formula & symmetry & case & theory & remark & calculated band gap [eV] \\
\hline
MnFe5Pd2 & Pmmm & - & vdW-DF2 & - & 0.00 \\
GaSCl & Amm2 & - & HSE06+D3 & - & 3.89 \\
YCu2Sn2 & P4/nmm & +1% biaxial strain in the (001) plane & HSE12s & - & 0.00 \\
Ga4Al2As3Sb3 & P3m1 & (0001) biaxial strain, ε = -1.5% & HSE & - & 0.46 \\
Mn8C & Fm-3m & - & HSE & - & 0.00 \\
C10H8N6 & P21/c & shear strain of +2.25% between the [100] and [010] directions & r²SCAN+D3(BJ) & - & 3.13 \\
rorisite (CaFCl) & P4/nmm & +2.4% biaxial strain in the (001) plane, other dimensions held & r²SCAN & - & 6.34 \\
Sr2ZrTiO6 & P4/mmm & fixed Ba2ZrTiO6 cell & DD-r²SCANH & - & 3.63 \\
AgMnTiS4 & Imma & (001) biaxial strain, ε = -1.5% & HSE & doubtful & 0.27 \\
Sc2InTe & R3m & - & optB88-vdW & - & 0.00 \\
AuGaO2 & P63/mmc & on the lattice of AgGaO2 & PBEsol+D3(BJ) & - & 0.00 \\
ClBr & P21/c & - & HSE06+D3(BJ) & - & 2.51 \\